Computed values

Q: What does PBEsol on HSE06 geometries give for Ta incorporated on the Hf sublattice complexed with Mg incorporated on the Hf sublattice in HfZrO4 in Pc, monoclinic (polar orthorhombic phase, Hf and Zr in alternate (001) planes, charge 0, spin 1/2, about C1 symmetry, nucleus: O with 2 Hf at 2.02 to 2.21 Å and 1 Zr at 2.17 Å, 2.62 Å from the atom with the most spin)?
A: The ¹⁷O hyperfine coupling (Axx + Ayy + Azz)/3 is -8.04 MHz, the ¹⁷O dipolar hyperfine coupling T (A∥ = a_iso + 2T) is -17.5 MHz, the ¹⁷O quadrupole coupling constant is 1.73 MHz and the spin-up minus spin-down electron count in the atom's Voronoi cell is 0.110 electrons.

Task: estimate the DD-PBE0 on HSE06 geometries result for Sn incorporated on the Si sublattice complexed with S incorporated on the O sublattice in α-quartz SiO2 in P3221, trigonal (charge +3, spin 1/2, about C1 symmetry, nucleus: O with 1 S at 1.55 Å and 1 Si at 1.74 Å, 1.55 Å from the atom with the most spin).
Answer: ¹⁷O hyperfine coupling (Axx + Ayy + Azz)/3 -26.6 MHz, ¹⁷O dipolar hyperfine coupling T (A∥ = a_iso + 2T) -26.5 MHz, ¹⁷O quadrupole coupling constant -8.77 MHz and spin-up minus spin-down electron count in the atom's Voronoi cell 0.141 electrons

Task: estimate the DD-PBE0 on HSE06 geometries result for Cr incorporated on the Zr sublattice in monoclinic ZrO2 (charge 0, spin 1, about C1 symmetry, nucleus: O with 1 Cr at 2.02 Å and 3 Zr at 2.19 to 2.30 Å, 2.02 Å from the atom with the most spin).
Answer: ¹⁷O hyperfine coupling (Axx + Ayy + Azz)/3 1.52 MHz, ¹⁷O dipolar hyperfine coupling T (A∥ = a_iso + 2T) 2.35 MHz, ¹⁷O quadrupole coupling constant -2.17 MHz and spin-up minus spin-down electron count in the atom's Voronoi cell -0.013 electrons

Q: What does r2SCAN on HSE06 geometries give for Si incorporated on the Al sublattice complexed with C incorporated on the Al sublattice in sapphire (Al2O3) (charge -1, spin 1/2, about C1 symmetry, nucleus: O with 1 Si at 1.63 Å and 2 Al at 1.84 to 1.85 Å, 2.48 Å from the atom with the most spin) (remark: in a test radical the isotropic part was over 25% off the all-electron value)?
A: The ¹⁷O hyperfine coupling (Axx + Ayy + Azz)/3 is -8.65 MHz and the ¹⁷O dipolar hyperfine coupling T (A∥ = a_iso + 2T) is -3.91 MHz.

Q: What does PBEsol on HSE06 geometries give for Ta incorporated on the Hf sublattice complexed with C incorporated on the O sublattice in monoclinic HfO2 (charge +2, spin 1/2, on the O site with 3 Hf at a mean 2.08 Å, about C1 symmetry, nucleus: O with 3 Hf at 2.05 to 2.10 Å, 2.8 Å from the atom with the most spin)?
A: The ¹⁷O hyperfine coupling (Axx + Ayy + Azz)/3 is -7.11 MHz, the ¹⁷O dipolar hyperfine coupling T (A∥ = a_iso + 2T) is -3.57 MHz, the ¹⁷O quadrupole coupling constant is -0.59 MHz and the spin-up minus spin-down electron count in the atom's Voronoi cell is 0.024 electrons.

Q: What does DD-PBE0 on HSE06 geometries give for F on O's site next to F on O's site in MgO in Fm-3m (charge +1, spin 1/2, about D2h symmetry, nucleus: O with 6 Mg at 2.09 to 2.10 Å, 4.66 Å from the atom with the most spin, mean of 8 alike) (remark: this charge is never the stable one)?
A: The ¹⁷O hyperfine coupling (Axx + Ayy + Azz)/3 is -8.39 MHz, the ¹⁷O dipolar hyperfine coupling T (A∥ = a_iso + 2T) is -0.14 MHz, the ¹⁷O quadrupole coupling constant is 0.02 MHz and the spin-up minus spin-down electron count in the atom's Voronoi cell is 0.002 electrons.

Q: What does DD-PBE0 on HSE06 geometries give for Y incorporated on the Ge sublattice complexed with Y incorporated on the Ge sublattice in quartz-type GeO2 (charge -1, spin 1/2, about C1 symmetry, nucleus: O with 1 Ge at 1.81 Å, with the most spin) (remark: this charge is never the stable one)?
A: The ¹⁷O hyperfine coupling (Axx + Ayy + Azz)/3 is -44.9 MHz, the ¹⁷O dipolar hyperfine coupling T (A∥ = a_iso + 2T) is -135 MHz, the ¹⁷O quadrupole coupling constant is -14.6 MHz and the spin-up minus spin-down electron count in the atom's Voronoi cell is 0.913 electrons.

Q: What does PBEsol on HSE06 geometries give for Si incorporated on the Y sublattice complexed with Ca incorporated on the Y sublattice in cubic Y2O3 in Ia-3, cubic (charge -1, spin 1/2, on the Y site with 6 O at a mean 2.28 Å and the Y site with 6 O at a mean 2.28 Å, about C1 symmetry, nucleus: O with 4 Y at 2.21 to 2.30 Å, 4.18 Å from the atom with the most spin) (remark: this charge is never the stable one)?
A: The ¹⁷O hyperfine coupling (Axx + Ayy + Azz)/3 is -12.7 MHz, the ¹⁷O dipolar hyperfine coupling T (A∥ = a_iso + 2T) is -2.14 MHz and the spin-up minus spin-down electron count in the atom's Voronoi cell is 0.053 electrons.